Compound	Space group	Case	Method	Remark	Formation energy E_f [eV]
ordered Hf0.75Zr0.25S1.25Te0.75	P3m1	neutral sulfur interstitial, 48-atom supercell, elemental reference states	MACE-MPA-0 (machine-learned potential)	doubtful: it includes the strain energy of another functional's geometry	1.5